DFT results

formula; symmetry; case; theory; remark; result
double perovskite LiLa2NbO6; -; (001) plane strained biaxially by +1%, remaining dimensions unchanged; MACE-MPA-0 (machine-learned potential); -; "energy relative to the unstrained cell 1.819 meV/atom; mean in-plane stress, positive in tension 2.138 GPa"
ordered Ga0.25Al0.75N; P3m1; +2.4% strain along the [0001] axis, no transverse cell relaxation; PET-MAD-S 1.6 (machine-learned potential); -; "energy relative to the unstrained cell 7.040 meV/atom; uniaxial stress, positive in tension 8.696 GPa"
In3Ga2P3Sb2; R3m; +1% uniaxial strain along [1-100]; r2SCAN; -; "energy relative to the unstrained cell 0.678 meV/atom; uniaxial stress, positive in tension 0.804 GPa"
AlSb; F-43m; +2% uniaxial deformation along [110]; PET-MAD-S 1.6 (machine-learned potential); -; "energy relative to the unstrained cell 2.441 meV/atom; uniaxial stress, positive in tension 1.390 GPa"
Ga2BN2P; Imm2; +2% strain along the [001] axis, no transverse cell relaxation; PET-MAD-S 1.6 (machine-learned potential); -; "energy relative to the unstrained cell 4.362 meV/atom; uniaxial stress, positive in tension 5.997 GPa"
PtAu2; C2/m; -2.4% uniaxial deformation along [100]; PBEsol; doubtful; energy relative to the unstrained cell 1.645 meV/atom
Pb3Sn2S2Se3; R3m; -1% biaxial strain in the (11-20) plane; SevenNet-0 (machine-learned potential); -; "energy relative to the unstrained cell 0.964 meV/atom; mean in-plane stress, positive in tension -0.761 GPa"
AgMg2GaO4; I-42m; [001]–[100] shear strain: +1.12%; LDA; -; "energy relative to the unstrained cell 0.267 meV/atom; shear stress 0.582 GPa"
211 MAX phase V2AlC; -; -2% uniaxial deformation along [11-20]; PET-MAD-S 1.6 (machine-learned potential); -; "energy relative to the unstrained cell 4.666 meV/atom; uniaxial stress, positive in tension -6.424 GPa"
RbHS; Cmcm; biaxially strained by -1% in the (001) plane; LDA; -; "energy relative to the unstrained cell 0.435 meV/atom; mean in-plane stress, positive in tension -0.258 GPa"
FrYSe2; R-3m; -0.8% uniaxial deformation along [11-20]; r2SCAN; -; "energy relative to the unstrained cell 0.381 meV/atom; uniaxial stress, positive in tension -0.467 GPa"
body-centered cubic Mo; -; biaxially strained by -0.8% in the (111) plane; EAM (force field); -; "energy relative to the unstrained cell 2.710 meV/atom; mean in-plane stress, positive in tension -3.483 GPa"